Calculated properties

[r²SCANh] BiHgRbBrCl5 in P1, no. 1 (remark: doubtful: it includes the strain energy of another functional's geometry): formation energy referenced to the P312 phases of RbHgBiBr6 and RbHgBiCl6 = -2.456 meV atom⁻¹
[LDA] BiHgRbBr5Cl in P1, no. 1 (remark: doubtful: it includes the strain energy of another functional's geometry): formation energy referenced to the P312 phases of RbHgBiBr6 and RbHgBiCl6 = -1.984 meV atom⁻¹